First-principles data

[HISS] ordered Hf0.5Ti0.5MoN2 (space group C2/m), (010) facet, 7.2 Å film (remark: doubtful: it includes the strain energy of another functional's geometry): surface energy = 2.50 J/m2
[HSE] Sc3C (space group R-3m), (11-20) facet, 4.9 Å film (remark: doubtful: it includes the strain energy of another functional's geometry): surface energy = 1.58 J/m2